First-principles data

HSE06 gives MoWCr10 in P-1 a formation enthalpy of 0.9 eV per atom.

GGA-PBEsol gives MnBa2Se4 in I4/mmm (remark: not the ground state; doubtful: it relaxed to a cell whose proportions differ from the given one's by over 8%) a formation enthalpy of -1.3 eV per atom.

GGA-PBEsol gives InLa2O2 in I4/mmm a formation enthalpy of -2.4 eV per atom.

r²SCAN gives AlNi2Ga in Fm-3m a formation enthalpy of -0.5 eV per atom.

GGA-PBEsol predicts that BiSc4Te3 in Pmmm has a formation enthalpy of -1.1 eV per atom.

GGA-PBEsol predicts that Fe2Cu2TeO6 in C2/m has a formation enthalpy of -0.7 eV per atom.

GGA-PBEsol predicts that In2Cu2Pt2TiHf in I-4 has a formation enthalpy of -0.4 eV per atom.

HSE06 gives NaAcPb2S4 in Cmme a formation enthalpy of -1.3 eV per atom.

PET-OMat-S (machine-learned potential) gives Al7N2P5 in I-4m2 a formation enthalpy of -0.7 eV per atom.

GGA-PBEsol predicts that SnPb5S3Te3 in P3m1 has a formation enthalpy of -0.4 eV per atom.

r²SCAN+rVV10+SOC gives C10H10F6BrN2P in C2/m a formation enthalpy of -0.7 eV per atom.

r²SCAN predicts that Pb2FeZrO6 in Fm-3m has a formation enthalpy of -2.0 eV per atom.

r²SCAN gives CaLaIrZn in Amm2 a formation enthalpy of -0.5 eV per atom.

HSE06 gives Ag2BiAsSe4 in Imma (remark: doubtful: it includes the strain energy of another functional's geometry) a formation enthalpy of -0.2 eV per atom.

GGA-PBEsol predicts that Mo2Ta3Nb4 in P-3m1 has a formation enthalpy of 0.0 eV per atom.

BEEF-vdW predicts that Zr4SSe6Te in P3m1 (remark: doubtful: it includes the strain energy of another functional's geometry) has a formation enthalpy of -1.3 eV per atom.